Formula & Symmetry & System & Theory & Average outward relaxation of the first-neighbor shell around the defect [Å] & Maximum host-atom displacement [Å] \\
\hline
InS & No. 12 & neutral antisite sulfur on the indium sublattice, under +1% of biaxial strain in the (001) plane, 36-atom cell & PBE+D3(BJ) & 0.016 & 0.486 \\
MgTi2O4 & I41/amd & neutral Ti vacancy, 28-atom cell & r2SCAN & 0.161 & 0.230 \\
Ge11C & No. 156 & neutral germanium vacancy (site 6 of 11), 36-atom cell & PBE & 0.505 & 0.854 \\
Si6Ge5Sn & No. 156 & neutral germanium vacancy (site 4 of 5), 36-atom cell & PBEsol & -0.599 & 2.313 \\
1T-PtSe2 & P-3m1 & neutral Se-on-Pt antisite, under -2% of biaxial strain in the (0001) plane, 27-atom cell & PBE+D3(BJ) & 0.112 & 0.115 \\
Ni & No. 225 & neutral monovacancy, 27-atom cell & PBEsol & -0.027 & 0.027 \\
IrPtNiAl3 & No. 99 & neutral aluminum vacancy (next to 6 Al, 4 Ir and 4 Ni), 24-atom cell & PBEsol & -0.019 & 0.103 \\
cubic InN & - & neutral nitrogen vacancy, 32-atom cell & r2SCAN & -0.040 & 0.040 \\
In6N2As3Sb & No. 156 & neutral nitrogen vacancy (site 2 of 2), 36-atom cell & LDA & -0.017 & 0.949 \\
WMo2TiSe8 & No. 187 & neutral selenium vacancy (site 4 of 4), 36-atom cell & PBE+D3(BJ) & -0.072 & 0.081 \\
ZrTiVN3 & No. 156 & neutral antisite zirconium on the vanadium sublattice, 24-atom cell & PBE & 0.070 & 0.075 \\
Cs5RbCl6 & No. 164 & neutral chlorine vacancy (site 1 of 3), 36-atom cell & PBEsol & 0.048 & 0.049 \\
2H-WSe2 & No. 194 & neutral tungsten vacancy, under +0.5% of biaxial strain in the (0001) plane, 24-atom cell & rev-vdW-DF2 & -0.029 & 0.057 \\
Cu6SeS5 & No. 156 & neutral copper vacancy (site 1 of 6), 36-atom cell & PBEsol & 0.024 & 0.229 \\
Si7C & No. 38 & neutral silicon vacancy (site 2 of 5), 32-atom cell & r2SCAN & -0.383 & 0.606 \\
WTiCAl & No. 160 & neutral carbon vacancy, 28-atom cell & PBE & -0.038 & 0.073 \\